First-principles data

Within r²SCAN, Ir at a Σ = 19 (116)[1-10] symmetric tilt GB in body-centred cubic Mo (one impurity atom per 0.61 nm²) (remark: this method missed its lab check) is found to have a segregation energy at the preferred site with respect to the substitutional position in bulk Mo (negative = exothermic) of -1.58 eV.